Calculations on Mn3Nb2Ti (P4/mmm, #123) with PBEsol+DMFT yield a max. long-lived d moment (PM state) of 0.246 μB, a largest instantaneous d-shell moment m_inst of 1.887 μB and a mass enhancement m*/m of 1.362. With PBEsol+DMFT, we obtain for MoSbAs (Cmc2_1, #36) a max. long-lived d moment (PM state) of 0.098 μB, a largest instantaneous d-shell moment m_inst of 1.747 μB and a mass enhancement m*/m of 1.108.